Simulation summary

## a-SiO₂ with a surface OH coverage of 4.1 per nm², reaction OH* + CF3COOH → O2CCF3* + H2O, 1.45 nm² cell
optB88-vdW//r2SCAN+rVV10 results
remark: r2SCAN+rVV10 missed its lab check on barriers; one patch of a glass that a learned potential made; the slab has a lower form
ΔE‡ (from the adsorbed state): 1.17 eV
apparent barrier (transition state vs. separated reactants): 0.06 eV

## otherwise H-terminated 4H-SiC(000-1), reaction H(g) + CH3* → CH4(g) (abstraction by a radical) at a surface C atom, a neighbouring C bears H, 0.98 nm² cell
rev-vdW-DF2//r2SCAN+rVV10 results
remark: r2SCAN+rVV10 missed its lab check on barriers
transition-state energy above the adsorbed reactants: 0.88 eV
ΔE‡ relative to separated reactants: 0.86 eV
backward activation energy from the adsorbed product complex: 2.01 eV
overall barrier for reaction and desorption, taken as the largest uphill energy difference from any earlier to any later state: 0.88 eV

## a-HfO₂ with a surface OH coverage of 6.7 per nm², reaction O-H* + Ru(cymene)(chd) → O-Ru(cymene)(chd·H)* (Ru(cymene)(chd) = (1,3-cyclohexadiene)(p-cymene)ruthenium), 1.19 nm² cell
r2SCAN+rVV10 results
remark: this method missed its lab check on barriers; a lower path may exist; one patch of a glass that a learned potential made
ΔE‡ (from the adsorbed state): 1.10 eV
apparent barrier (transition state vs. separated reactants): -0.34 eV

## Cu₂O(100) slab with 5.6 bridge-bonded OH per nm² (native Cu oxide model), reaction Hacac → acac* + H* (by O-H scission; Hacac = acetylacetone (enol)), 1.43 nm² cell
optB88-vdW//r2SCAN+rVV10 results
remark: r2SCAN+rVV10 missed its lab check on barriers
ΔE‡ (from the adsorbed state): 0.81 eV
apparent barrier (transition state vs. separated reactants): -0.11 eV